Calculated properties

rev-vdW-DF2 run on hydroxylated α-cristobalite SiO2(101) (single silanols, 4.9 OH/nm²), band of the symmetric Mo-Cl stretch of Cl bonded to Mo (one mode per cell) at the reacting site before the step O-MoCl4* + H2O → O-MoCl3(OH)* + HCl (earlier: MoCl5 binds at O-H and loses Cl as HCl), in-plane cell area of 1.6 nm² (remark: not checked against measurements; less sure, as it couples to atoms that were held) finished: out-of-plane IR intensity per cell = 16 km/mol